Cs2BaSn2Te4 (space group C2/m), neutral H interstitial, 27-atom host supercell, chemical potentials taken from the elemental phases
functional: r2SCAN
E_f: 1.10 eV